{"compound": "Zr2ZnGa2", "space_group": "P4/mbm, no. 127", "method": "r²SCAN", "mass density [g/cm3]": 7.10, "signed distance to the hull of all other phases (positive above) [meV/atom]": 56, "cohesive energy per atom [eV per atom]": 4.28, "D(EF) [per eV per atom]": 0.42}
{"compound": "CsHoS2", "space_group": "R-3m, no. 166", "method": "HSE06", "remark": "4f levels left out", "theoretical minimum direct energy gap [eV]": 3.66, "bandgap calculated with spin–orbit coupling (SOC) [eV]": 2.94}
{"compound": "LuNiRu", "space_group": "Imma, no. 74", "method": "r²SCAN", "V/N [Å³/atom]": 16}
{"compound": "YIn(PO4)2", "space_group": "I-4m2, no. 119", "method": "r²SCAN+rVV10", "shear elastic modulus [GPa]": 67, "elastic modulus (E) [GPa]": 175}
{"compound": "ordered Mg0.75Hg0.25S", "space_group": "P-43m, no. 215", "system": "bismuth substituting for sulfur (BiS)", "method": "the study of a defect (r²SCAN, along one configuration coordinate)", "defect luminescence FWHM at room temperature [eV]": 0.40, "Huang-Rhys factor of the defect": 14.5}
{"compound": "CoOs2B2(211) slab", "space_group": "P4/mbm, no. 127", "method": "r²SCAN", "surface energy per unit area [J m⁻²]": 2.5}
{"compound": "K2ReF8(011) slab", "space_group": "Pnma, no. 62", "method": "r²SCAN+rVV10", "remark": "about 1.5 eV more on a face of like energy", "electron affinity χ from a semilocal functional [eV]": 3.95, "semilocal ionisation potential IP = E_vac − EV [eV]": 5.73}
{"compound": "Ir7Sn(111) slab", "space_group": "Fm-3m, no. 225", "method": "r²SCAN", "r²SCAN adsorption energy of H2O [eV]": -0.47, "r²SCAN adsorption energy of NH3 [eV]": -1.15, "r²SCAN relative adsorption energy ΔΔE_ads(H2O − NH3) [eV]": 0.681}